DFT results

Compound  Space group  Theory  Result
B3 F1 O7 Sn3  Pna2₁  r2SCAN shifted to the HSE06 gap  refractive index at 589 nm (along a) 1.86; refractive index at 589 nm (along b) 1.88; refractive index at 589 nm (along c) 1.91
BaCm2F8  C2/m  r2SCAN shifted to the HSE06 gap  refractive index at 589 nm (at 30° from c) 1.58; refractive index at 589 nm (at 19° from a) 1.60; refractive index at 589 nm (along b) 1.60